DFT results

crystal	space group	system	method	remark	result
orthorhombic BaSrMg<sub>2</sub>In<sub>6</sub>	C222	(001) biaxial strain, ε = -4.5%	PBEsol	-	average DOS within approximately ±0.2 eV of the Fermi level 0.347 states/eV per atom; strain energy 34.48 meV atom⁻¹; average in-plane normal stress (+ tensile, − compressive) -4.662 GPa
tetragonal U<sub>2</sub>RuGa<sub>8</sub>	P4/mmm	+0.8% uniaxial strain parallel to [001]	r²SCAN	not the ground state	calculated electronic band gap 0.0 eV
tetragonal MnPt<sub>2</sub>	I4<sub>1</sub>/amd	-	OFR2	-	net magnetic moment μ 0.0 μB per atom
tetragonal Ba<sub>3</sub>V<sub>2</sub>O<sub>7</sub>	I4/mmm	magnetic moments reversed on every other (100) plane	PBEsol	-	average DOS within approximately ±0.4 eV of the Fermi level 0.342 states/eV per atom; largest single-site spin moment (m<sub>max</sub>) 0.214 μ_B